Calculated properties

compound, symmetry, system, method, remark, result
NiRhSi₄, No. 166, "(11-20)-oriented surface, thickness t = 3.9 Å", PET-OMat-S (machine-learned potential), -, surface energy 1.22 J/m²
Mg₄SrBa, No. 216, "neutral strontium self-interstitial, 24 atoms per supercell, pure elements as reference", HSE06, doubtful: it includes the strain energy of another functional's geometry, defect formation energy 2.46 eV
CdCaBaAs₂, No. 36, "(100)-oriented surface, thickness t = 6.6 Å", PBEsol, -, ionization potential 3.77 eV
Pd₅Mn₂Mg, No. 139, "neutral vacancy on the palladium sublattice (next to 2 Mg, 4 Mn and 6 Pd), supercell of 32 atoms", PBEsol, -, density of states within about 0.4 eV of the Fermi level 0.460 states/eV per atom; net spin moment of the cell 0.048 μB; largest spin moment on one atom 3.760 μB
ZnCa₂SrN, No. 47, "potassium replacing strontium, 1-in-6 replacement", r2SCAN, -, lattice constant a 4.845 Å; lattice constant b 4.855 Å; lattice constant c 5.333 Å; mean distance from the doped site to its 2 nearest neighbours 2.862 Å; change in volume per atom 0.629 %
NbTiCr₂N₄, No. 1, "carbon replacing nitrogen (site 5 of 8), 1-in-16 replacement", PBEsol, -, substitution energy 1.34 eV
CuScSe₂, No. 156, "(11-20)-oriented surface, thickness t = 11.7 Å", PBEsol, -, surface energy 0.59 J/m²
BiWSc₂O₈, No. 65, "(010)-oriented surface, thickness t = 6.9 Å", r²SCAN+rVV10, -, surface energy 0.74 J/m²
NbPdCu4, F-43m, "neutral B interstitial, 24-atom cell, from the pure elements", r²SCAN+SOC, doubtful: it includes the strain energy of another functional's geometry, defect formation energy 1.49 eV
Ga₂CdSe₂Te₂, No. 5, "neutral vacancy on the tellurium sublattice, supercell of 35 atoms", M06-SX, "doubtful: the step to a band edge, which was taken from another method's bands, may not hold here", calculated widest gap near the Fermi level 2.042 eV; calculated gap between filled and empty levels 2.042 eV
WMoTi₂Ge₄Si₄, No. 21, -, HSE06, -, bulk modulus 162 GPa
MoWSe₃Te, No. 187, "neutral selenium-on-tungsten antisite defect, 48 atoms per supercell, pure elements as reference", rVV10, -, defect formation energy 4.04 eV
Hf5NbRh4, P4/mmm, "(110) surface, 4.7 Å film", vdW-DF2, doubtful: it includes the strain energy of another functional's geometry, surface energy 1.38 J/m²
ZrTaCSn, P-3m1, -, PET-OMAD-S (machine-learned potential), -, shear modulus (Hill average) 77.50 GPa; Young's modulus (Hill average) 197.7 GPa; elastic constant C11 229.6 GPa; elastic constant C12 86.95 GPa; elastic constant C13 113.0 GPa; elastic constant C33 237.8 GPa
GaAgP₂Se₅S, No. 1, -, HSE06+D3, -, volume 23.6 Å³ per atom
Cd₄Mg₂Se₃Te₃, No. 8, "antimony replacing magnesium (next to 3 Se and 1 Te), 1-in-6 replacement", r2SCAN, -, substitution energy 3.72 eV
Al₂Ru₃Ti, No. 65, "(010)-oriented surface, thickness t = 12.7 Å", LDA, doubtful: it includes the strain energy of another functional's geometry, surface energy 2.54 J/m²
Co₂MnScC, No. 10, "rhodium replacing cobalt, 1-in-12 replacement", r2SCAN, "doubtful: the cells may be in different spin or electronic states, so their differences needn't come from the stated change", net spin moment of the cell 25.52 μB; largest spin moment on one atom 2.657 μB
GeAs₂Te₄, No. 8, -, r²SCAN+rVV10, -, calculated band gap 0.00 eV
Mn₅WTi₄, No. 123, "(101)-oriented surface, thickness t = 11.6 Å", PBEsol, -, mean distance to the nearest neighbour 2.493 Å; distance between the film's outermost nuclei 10.93 Å; shortest distance between two atoms 2.347 Å
CuAgHf₂, No. 99, "(110)-oriented surface, thickness t = 11.7 Å", r2SCAN, -, mean distance to the nearest neighbour 2.744 Å; distance between the film's outermost nuclei 9.572 Å; shortest distance between two atoms 2.627 Å
Al₃Ga₄As₆Sb, No. 8, "neutral arsenic-on-aluminum antisite defect (site 1 of 3), supercell of 56 atoms", HSE06, doubtful, calculated widest gap near the Fermi level 0.227 eV
CdMg₃Se₄, No. 215, "copper replacing cadmium, 1-in-8 replacement", r2SCAN, -, net spin moment of the cell 1 μB; largest spin moment on one atom 0.386 μB
PdAuBi6, R-3, "(11-20) surface, 10.5 Å film", HISS, doubtful: it includes the strain energy of another functional's geometry, surface energy 0.44 J/m²
Sn4Ge4SeSTe6, P-1, -, PBEsol, -, volume 26.8 Å³ per atom
MnGe₂, No. 140, "(101)-oriented surface, thickness t = 13.2 Å", HSE06, -, density of states within about 0.2 eV of the Fermi level 0.319 states/eV per atom; spin polarisation near the Fermi level -23.82 %; largest spin moment on one atom 3.880 μB
Ba₂OHI, No. 12, -, HSE06, -, volume 28.9 Å³ per atom
SnTaSe₂, No. 194, "neutral boron interstitial, supercell of 32 atoms", r²SCAN+SOC, "doubtful: the cells may differ in a second way, such as a distortion that only some of them made, so their differences needn't come from the stated change", density of states within about 0.4 eV of the Fermi level 0.218 states/eV per atom
Rh2PdSb, I4/mmm, "neutral Sb vacancy, 32-atom cell, from the pure elements", PET-OMat-S (machine-learned potential), -, defect formation energy 3.46 eV
RhCoLa₂O₆, No. 148, "(11-20)-oriented surface, thickness t = 5.6 Å", r2SCAN, -, surface energy 1.19 J/m²
Ag₃RbTe₂, No. 12, "(110)-oriented surface, thickness t = 13.0 Å", r2SCAN, -, surface energy 0.28 J/m²
La₂OS₂, No. 36, "(010)-oriented surface, thickness t = 22.9 Å", HISS+SOC, -, electron affinity 2.37 eV